Zr6Sb2N (space group C2/m)
functional: r2SCAN meta-GGA
remark: metallic, and in good metals electrons carry most of the heat
bulk over shear modulus: 2.15
longitudinal sound speed: 5.35 km/s
transverse sound speed: 2.86 km/s
mean sound speed: 3.20 km/s
Debye temperature: 349 K
minimum lattice thermal conductivity: 0.83 W/(m K)

Y3Ga2Ge2 (space group C2/m)
functional: r2SCAN meta-GGA
remark: metallic, and in good metals electrons carry most of the heat
bulk over shear modulus: 1.60
longitudinal sound speed: 4.99 km/s
transverse sound speed: 2.91 km/s
mean sound speed: 3.23 km/s
Debye temperature: 342 K
minimum lattice thermal conductivity: 0.76 W/(m K)

TaRuTe<sub>4</sub> (tantalum ruthenium telluride) (space group Pmn2<sub>1</sub>, No. 31)
functional: r2SCAN+rVV10
remark: metallic, and in good metals electrons carry most of the heat
bulk over shear modulus: 2.36
longitudinal sound speed: 2.80 km/s
transverse sound speed: 1.45 km/s
mean sound speed: 1.63 km/s
Debye temperature: 164 K
minimum lattice thermal conductivity: 0.36 W/(m K)

CaAu2ZnAl2 (space group P-3m1)
functional: r2SCAN meta-GGA
remark: metallic, and in good metals electrons carry most of the heat
bulk over shear modulus: 2.51
longitudinal sound speed: 3.90 km/s
transverse sound speed: 1.99 km/s
mean sound speed: 2.23 km/s
Debye temperature: 247 K
minimum lattice thermal conductivity: 0.61 W/(m K)

CsPdH (cesium palladium hydride) (space group Cmcm, No. 63)
functional: r2SCAN+rVV10
bulk over shear modulus: 3.17
longitudinal sound speed: 2.37 km/s
transverse sound speed: 1.12 km/s
mean sound speed: 1.26 km/s
Debye temperature: 127 K
minimum lattice thermal conductivity: 0.30 W/(m K)

La<sub>2</sub>Zn<sub>2</sub>Si (lanthanum zinc silicide) (space group C2/m, No. 12)
functional: r2SCAN meta-GGA
remark: metallic, and in good metals electrons carry most of the heat
bulk over shear modulus: 1.57
longitudinal sound speed: 3.98 km/s
transverse sound speed: 2.33 km/s
mean sound speed: 2.59 km/s
Debye temperature: 265 K
minimum lattice thermal conductivity: 0.57 W/(m K)

Sr-Cu-Au compound SrCu<sub>3</sub>Au<sub>2</sub> (space group P6/mmm, No. 191)
functional: r2SCAN meta-GGA
remark: metallic, and in good metals electrons carry most of the heat
bulk over shear modulus: 2.66
longitudinal sound speed: 3.79 km/s
transverse sound speed: 1.90 km/s
mean sound speed: 2.13 km/s
Debye temperature: 242 K
minimum lattice thermal conductivity: 0.61 W/(m K)

Y-Rh-Pd compound Y<sub>5</sub>Rh<sub>4</sub>Pd (space group P4/mmm, No. 123)
functional: r2SCAN meta-GGA
remark: metallic, and in good metals electrons carry most of the heat
bulk over shear modulus: 3.42
longitudinal sound speed: 4.43 km/s
transverse sound speed: 2.03 km/s
mean sound speed: 2.29 km/s
Debye temperature: 250 K
minimum lattice thermal conductivity: 0.64 W/(m K)

Hf-Cr-Zn compound Hf<sub>4</sub>CrZn<sub>3</sub> (space group P4/mmm, No. 123)
functional: r2SCAN meta-GGA
remark: metallic, and in good metals electrons carry most of the heat
bulk over shear modulus: 2.16
longitudinal sound speed: 4.23 km/s
transverse sound speed: 2.26 km/s
mean sound speed: 2.53 km/s
Debye temperature: 289 K
minimum lattice thermal conductivity: 0.72 W/(m K)

Sc-Ni-Pt-Zn compound Sc<sub>4</sub>Ni<sub>2</sub>PtZn (space group R-3m, No. 166)
functional: r2SCAN meta-GGA
remark: metallic, and in good metals electrons carry most of the heat
bulk over shear modulus: 2.57
longitudinal sound speed: 4.99 km/s
transverse sound speed: 2.52 km/s
mean sound speed: 2.83 km/s
Debye temperature: 329 K
minimum lattice thermal conductivity: 0.85 W/(m K)

Hf<sub>3</sub>Nb<sub>2</sub>Ge<sub>3</sub> (hafnium niobium germanide) (space group P6<sub>3</sub>/mcm, No. 193)
functional: r2SCAN meta-GGA
remark: metallic, and in good metals electrons carry most of the heat
bulk over shear modulus: 2.19
longitudinal sound speed: 4.85 km/s
transverse sound speed: 2.58 km/s
mean sound speed: 2.89 km/s
Debye temperature: 327 K
minimum lattice thermal conductivity: 0.81 W/(m K)

Li2CaHfF8 (space group I-4)
functional: r2SCAN meta-GGA
bulk over shear modulus: 2.54
longitudinal sound speed: 5.19 km/s
transverse sound speed: 2.64 km/s
mean sound speed: 2.95 km/s
Debye temperature: 392 K
minimum lattice thermal conductivity: 1.2 W/(m K)